Computed values

r2SCAN gives VMnRu in P3m1 a magnetic moment of 0.52 μ_B/atom.
r2SCAN gives tetragonal ZrTiCuIn in P4mm a magnetic moment of 0.00 μ_B/atom.
r2SCAN predicts that monoclinic Cs₃Pb₂CuF₉ in C2/m has a magnetic moment of 0.00 μ_B/atom.
r2SCAN predicts that CeAlCO in R-3m has a magnetic moment of 0.01 μ_B/atom.
r2SCAN+U predicts that monoclinic Ca₂TiTaO₆ in P2₁/m has a magnetic moment of 0.00 μ_B/atom.
r2SCAN predicts that orthorhombic Ba₅Ru₂O₁₀ in C222₁ has a magnetic moment of 0.00 μ_B/atom.
r2SCAN+rVV10 gives C15H10MnO7 in C2/c a magnetic moment of 0.00 μ_B/atom.
r2SCAN gives CeCu4Al8 in I4/mmm a magnetic moment of 0.00 μ_B/atom.